HSE06 on r2SCAN+rVV10 geometries gives AlN:Cr (16.7 cat%), layered hexagonal structure with the layers fixed flat (relaxed lattice parameters and positions (zero stress), one Al₄₀Cr₈N₄₈ SQS, no configurational averaging) (remark: this method missed its lab check; an electronic state is unsure) a theoretical band gap (counting any defect levels) of 2.11 eV.

HSE06 on r2SCAN+rVV10 geometries predicts that Al₀.₇₅Sc₀.₂₅N:La (8.33 cat%), layered hexagonal structure with the layers fixed flat (epitaxially strained to the (0001) plane of the wurtzite phase at +1% biaxial strain, single Al₃₂Sc₁₂La₄N₄₈ SQS) (remark: this method missed its lab check) has a theoretical band gap (counting any defect levels) of 2.51 eV.